Within HSE06+SOC, hole carriers in La1 O3 Sc1 in R-3c is found to have a Seebeck coefficient at 600 K (doping 1e+18 per cm³) of 678 μV/K, a Seebeck coefficient at 600 K (doping 1e+19 per cm³) of 481 μV/K, a Seebeck coefficient at 600 K (doping 1e+20 per cm³) of 301 μV/K and a Seebeck coefficient at 600 K (doping 1e+21 per cm³) of 192 μV/K. Al4 Ca1 Te7 in Pmn21 (300 K) was studied in r2SCAN+rVV10, where its lattice thermal conductivity (a) equals 1.0 W/(m K), its lattice thermal conductivity (b) equals 1.8 W/(m K) and its lattice thermal conductivity (c) equals 1.9 W/(m K).